Computed values

| crystal | symmetry | system | functional | remark | result |
|---|---|---|---|---|---|
| CoNi3Al4 | Im-3m | B substituting for Al, 1 in 16 | DFT-PBEsol | - | energy of substitution 2.13 eV |
| InGaPAs | R3m | (11-20) surface, 6.2 Å film | DFT-HSE06 | - | ionisation energy 5.49 eV |
| pyrite-type iridium ditelluride(001) surface | - | 13.1 Å film | DFT-PBE | - | γ_surf 0.37 J m-2 |
| Nb₂TaN₃ | No. 38 | - | PET-MAD-S 1.6 (machine-learned potential) | - | volume per atom 10.9 Å³ per atom |
| CoFeB₂ | No. 119 | - | DFT-PBEsol | - | formation enthalpy -0.45 eV per atom |
| body-centered cubic niobium(111) surface | - | 3.8 Å film | optB88-vdW | - | density of states within about 0.2 eV of the Fermi energy 1.162 states/eV per atom |
| β-tungsten diphosphide(010) surface | - | 22.4 Å film | MACE-MPA-0 (machine-learned potential) | - | γ_surf 1.20 J m-2 |
| Al₁₁La₃ | No. 12 | scandium-for-lanthanum substitution (Sc_La) (site 2 of 2), 1 in 6 | DFT-r2SCAN | doubtful: it includes the strain energy of another functional's geometry | energy of substitution 0.90 eV |
| AuBe5-type Ni₅Hf | - | platinum-for-nickel substitution (Pt_Ni) (16-fold site), 1 in 20 | DFT-PBEsol | - | a-axis lattice constant 6.604 Å; mean dopant-site bond length (CN = 16) 2.786 Å; per-atom volume change ΔV/V0 1.138 % |
| rock salt zirconium nitride | - | boron-for-nitrogen substitution (B_N), 1 in 16 | DFT-PBEsol | doubtful | energy of substitution 2.52 eV |
| BiSb₃STe₃Se₂ | No. 8 | - | PBE+D3(BJ) | - | formation enthalpy -0.16 eV per atom |
| CuZn2As2O8 | P-1 | (001) surface, 6.3 Å film | r²SCAN+D3(BJ) | - | net magnetic moment μ 0.08 μB/atom |
| TiSiO₄ (titanium orthosilicate) | No. 65 | neutral silicon-on-titanium antisite (Si_Ti), under -2% of biaxial strain in the (001) plane (on the ordered crystal's own axes), 24-atom cell | DFT-PBE | - | calculated largest eigenvalue gap in the neighborhood of the Fermi level 1.280 eV; calculated energy separation between the highest filled and lowest empty states 1.280 eV |
| GaIn₃Se₄ | No. 156 | neutral indium-on-gallium antisite (In_Ga), 32-atom cell, from the pure elements | MACE-MPA-0+D3(BJ) (machine-learned potential) | - | energy of formation 0.08 eV |
| HgZnSSe(112̄0) surface | No. 156 | 8.3 Å film | DFT-PBE | - | calculated minimum direct energy gap 1.378 eV |
| Ru (ruthenium) | - | (0001) thin film, about 9 Å thick | PBEsol+SOC | - | density of states within about 0.2 eV of the Fermi energy 1.269 states/eV per atom |